DFT results

According to r2SCAN, interstitial lithium at an IDB*-type inversion domain boundary on the (10-10) plane of zinc oxide [P6$_{3}$mc, hexagonal] (charge +1) (remark: not checked against measurements) has a segregation energy at the lowest-energy site in the fault (negative = bound) of -0.263 eV.
According to HSE06 on r2SCAN geometries (VASP), C_Ga at the (111) intrinsic stacking fault in gallium arsenide [F-43m, cubic] (charge +1) (remark: not checked against measurements; uncertain by about 0.005 eV from the potential step across the fault) has a dopant segregation energy at the site closest to the fault plane, taken from the side of the polar fault with the lower dopant energy, negative values meaning segregation is favored of 0.002 eV and a minimum segregation energy over sites near the planar fault, for the side of the polar fault on which the defect has the lower energy, negative if bound to the fault of -0.030 eV.
According to RPBE on r2SCAN geometries, antimony on a ruthenium site at an I1-type (0001) stacking fault in ruthenium [P6$_{3}$/mmc, hexagonal] (remark: not checked against measurements; the reference site may not be converged) has an E$_{seg}$ at the site nearest the fault plane, negative for binding of -0.502 eV.
At the RPBE on r2SCAN geometries level, Y on Nb's site at the coherent twin boundary on (112) in Nb [Im-3m] (after sliding sideways from the ideal structure) (remark: not checked against measurements; the reference site may not be converged) shows an E$_{seg}$ at the site nearest the fault plane, negative for binding of -0.204 eV.
At the HSE06 on r2SCAN geometries level, substitutional Zn on the Ga site at the (0001) extrinsic stacking fault in gallium nitride [P6$_{3}$mc, hexagonal] (charge -1) (remark: not checked against measurements) shows a dopant segregation energy at the site closest to the fault plane, taken from the side of the polar fault with the lower dopant energy, negative values meaning segregation is favored of 0.183 eV and a minimum segregation energy over sites near the planar fault, for the side of the polar fault on which the defect has the lower energy, negative if bound to the fault of -0.001 eV.
According to RPBE on r2SCAN geometries, substitutional Y on the Cu site at the (111) extrinsic stacking fault in copper [Fm-3m, cubic] (remark: not checked against measurements) has an E$_{seg}$ at the site nearest the fault plane, negative for binding of -0.063 eV.
At the BEEF-vdW on rescaled rev-vdW-DF2 geometries level, C substituting for one Si atom in the top layer of the Co/Si-terminated CoSi(100) surface (remark: the same calculation in rev-vdW-DF2 missed its lab check on pure metals) shows a seg. energy (ref. like site at depth 4.4 Å, negative favors this site) of -1.37 eV.
According to PBEsol on r2SCAN geometries, interstitial Li at the antiphase boundary on (110) in InP [F-43m] (after sliding sideways from the ideal structure, charge +1) (remark: not checked against measurements; the reference site may not be converged) has a segregation energy at the lowest-energy site in the fault (negative = bound) of 0.243 eV and a minimum segregation energy among sites near the fault, negative if attractive of 0.000 eV.
According to r2SCAN+rVV10 on rescaled rev-vdW-DF2 geometries, W in place of one Si atom in the top plane of the Si-terminated MnP-type RhSi(011) surface (axes b < a < c) (remark: the same calculation in rev-vdW-DF2 missed its lab check on pure metals; magnetic, but relaxed without spin; reference state: a whole plane shifted sideways, so it may depend on the slab's size) has a seg. energy (ref. like site at depth 4.2 Å, negative favors this site) of 0.35 eV.
According to RPBE on r2SCAN geometries, Ni_Au at the (111) intrinsic stacking fault in gold [Fm-3m, cubic] (remark: not checked against measurements; this method finds another magnetic state) has an E$_{seg}$ at the site nearest the fault plane, negative for binding of 0.063 eV and a minimum segregation energy among sites near the fault, negative if attractive of 0.004 eV.
According to rev-vdW-DF2, the Si_Ni substitutional defect in the first atomic layer of the Ni-terminated δ-Ni$_{2}$Si(100) surface (axes b < a < c) (remark: this method missed its lab check on pure metals) has a seg. energy (ref. like site at depth 4.4 Å, negative favors this site) of -1.53 eV.
According to r2SCAN, Te on N's site at the prismatic stacking fault on (11-20) in AlN [P63mc] (with a shift of 1/2[1-101], charge +1) (remark: not checked against measurements) has an E$_{seg}$ at the site nearest the fault plane, negative for binding of -1.172 eV.